DFT results

* hafnium monosilicide(112̄0) slab (P6₃/mmc), 5.6 Å slab: PBE mean distance to the nearest neighbour 2.645 Å, distance between the film's outermost nuclei 3.732 Å, shortest distance between two atoms 2.617 Å
* Sn₂AgCo(100) slab (Pmn2₁), 5.8 Å slab: PBEsol mean distance to the nearest neighbour 2.509 Å, distance between the film's outermost nuclei 5.206 Å, shortest distance between two atoms 2.394 Å
* In₃NAs₂(112̄0) slab (P3m1), 6.0 Å slab: LDA mean distance to the nearest neighbour 2.353 Å, distance between the film's outermost nuclei 4.850 Å, shortest distance between two atoms 2.061 Å
* CoSc₃C₄(100) slab (Immm), 3.4 Å slab: PBEsol mean distance to the nearest neighbour 1.766 Å, distance between the film's outermost nuclei 3.481 Å, shortest distance between two atoms 1.391 Å
* Pt2SSe2Te (P3m1), sheet, 1 layer: PBE+D3(BJ) mean distance to the nearest neighbour 2.527 Å, height between the outermost atoms 7.686 Å, lattice constant a 3.777 Å
* TaHf₂C₃(101̄0) slab (P3̄m1), 5.6 Å slab: PBEsol mean distance to the nearest neighbour 2.096 Å, distance between the film's outermost nuclei 4.296 Å, shortest distance between two atoms 2.038 Å
* Cs₄PBr(112̄0) slab (R3̄m), 12.5 Å slab: PBE mean distance to the nearest neighbour 3.462 Å, distance between the film's outermost nuclei 9.774 Å, shortest distance between two atoms 3.278 Å
* CuCo₂(110) slab (I4/mmm), 9.0 Å slab: PBE mean distance to the nearest neighbour 2.422 Å, distance between the film's outermost nuclei 7.216 Å, shortest distance between two atoms 2.348 Å
* CoTiSi(100) slab (Pnma), 12.2 Å slab: PBE mean distance to the nearest neighbour 2.357 Å, distance between the film's outermost nuclei 12.07 Å, shortest distance between two atoms 2.195 Å
* Al₂GaAs₃, (100)-oriented film, ≈10-Å-thick layer, film plane {110} in the underlying cubic frame, outermost As exchanged for P: PBE mean distance to the nearest neighbour 2.417 Å, height between the outermost atoms 8.260 Å, distance from a replaced site to the nearest atom of the rest of the film 2.372 Å
* InAgAsI(112̄0) slab (R3m), 6.5 Å slab: LDA mean distance to the nearest neighbour 2.590 Å, distance between the film's outermost nuclei 4.852 Å, shortest distance between two atoms 2.490 Å
* Bi₂Fe₂CuAu(001) slab (P4̄m2), 7.6 Å slab: PBE mean distance to the nearest neighbour 2.704 Å, distance between the film's outermost nuclei 5.177 Å, shortest distance between two atoms 2.631 Å
* Mo2TeS3 (Cm), sheet, 2 layers: PBE+D3(BJ) mean distance to the nearest neighbour 2.450 Å, height between the outermost atoms 9.881 Å, mean spacing of the layers 6.380 Å
* Ba2Si3Ge (Imm2), (010) surface, 9.4 Å film: PBEsol mean distance to the nearest neighbour 2.661 Å, distance between the film's outermost nuclei 7.191 Å, shortest distance between two atoms 2.325 Å
* Ru (Fm-3m), (110) surface, 8.0 Å film: PBEsol mean distance to the nearest neighbour 2.540 Å, distance between the film's outermost nuclei 6.350 Å, shortest distance between two atoms 2.530 Å
* CuRu₃(112̄0) slab (P6̄m2), 4.1 Å slab: PBE mean distance to the nearest neighbour 2.478 Å, distance between the film's outermost nuclei 2.495 Å, shortest distance between two atoms 2.426 Å